DFT results

- gallium nitride GaN, Mg_Ga–Ca_Ga pair, charge -1, spin 1/2, about Cs symmetry, nucleus: Ga with 4 N at 1.94 to 1.95 Å, 3.35 Å from the atom with the most spin: DD-PBE0 on HSE06 geometries (remark: the isotropic part lacks core polarization) gallium-69 contact hyperfine constant -9.46 MHz, axial hyperfine coupling constant b of ⁶⁹Ga (with A∥ = a + 2b) 0.52 MHz